DFT results

pristine iridium (111) substrate, C atom (bonded to H, 2 C and Hf; one of 5 alike) of intact adsorbed HfCp(NMe2)3, coverage = 0.98/nm2; r2SCAN ΔSCF on r2SCAN+rVV10 geometries (remark: not checked against measurements); initial-state part of the C 1s shift (relative to C bonded to H, 2 C and Hf in gaseous HfCp(NMe2)3, after adding the adsorbate-free surface's work function): 2.24 eV